{"compound": "SiGe", "space_group": "R-3m", "system": "-2% biaxial strain in the (0001) plane", "method": "GFN1-xTB (tight binding)", "min. optical phonon freq. at Γ (imag. as negative) [cm^-1]": 67.73}
{"compound": "cubic diamond (carbon)", "system": "(001) biaxial strain, ε = -1.5%", "method": "AIREBO (force field)", "min. optical phonon freq. at Γ (imag. as negative) [cm^-1]": 1603}
{"compound": "wurtzite boron nitride", "system": "uniaxially strained by -1.6% along [112̄0]", "method": "DFT (PBE)", "min. optical phonon freq. at Γ (imag. as negative) [cm^-1]": 472.2, "mean clamped-ion dielectric constant": 4.608, "experiment": "unstrained BN (cubic, F-43m): electronic permittivity 4.5 (300 K)"}
{"compound": "GeSSe", "system": "nanosheet", "method": "MACE-MPA-0 (machine-learned potential)", "min. optical phonon freq. at Γ (imag. as negative) [cm^-1]": 122.9}
{"compound": "HfTaC2", "space_group": "P4/mmm", "method": "r2SCAN meta-GGA", "min. optical phonon freq. at Γ (imag. as negative) [cm^-1]": 157.8}
{"compound": "GaB₃N₂As₂", "space_group": "Pmm2", "method": "rVV10", "min. optical phonon freq. at Γ (imag. as negative) [cm^-1]": -256.7}
{"compound": "GaN (gallium mononitride)", "system": "(112̄0) biaxial strain, ε = -3%", "method": "DFT (PBE)", "min. optical phonon freq. at Γ (imag. as negative) [cm^-1]": 132.2}
{"compound": "Mg₃CTe", "space_group": "Pm3̄m", "method": "DFT-LDA", "min. optical phonon freq. at Γ (imag. as negative) [cm^-1]": 117.2}